Simulation summary

## Sn2S3Te (C2/m)
rVV10 results
remark: doubtful: it relaxed to a cell whose proportions differ from the given one's by over 8%
atomic volume: 26 Å3/atom